[optB86b-vdW] FePtNi₁₀ [C2/m] (remark: doubtful: it includes the strain energy of another functional's geometry): energy of mixing from FeNi5 and PtNi5 in the Cmmm structure = 7.793 meV/atom